Simulation summary

| Compound | Symmetry | Case | Functional | Transition level above valence band (+3/+2) [eV] |
|---|---|---|---|---|
| triclinic Al<sub>11</sub>O<sub>15</sub>N | P1, No. 1 | C<sub>N</sub> | r2SCAN with HSE06 band edges | 0.14 |